First-principles data

r2SCAN+rVV10 predicts that Cu(100) with 0.25 ML of adsorbed O (remark: the added element's arrangement is assumed) has a d-band centre of top-layer Cu relative to the Fermi level of -2.58 eV.